Simulation summary

r2SCAN run on Ag3Ca4 [R-3m, #166] finished: average volume per atom = 28.4 Å^3/atom
r2SCAN+rVV10 run on HgAgNaBr4 [Imma, #74] finished: average volume per atom = 28.9 Å^3/atom
r2SCAN run on CsY(CO3)2 [C2/c] finished: average volume per atom = 14.2 Å^3/atom
r2SCAN+rVV10 run on Ba2CuS3 [Immm] finished: average volume per atom = 26.5 Å^3/atom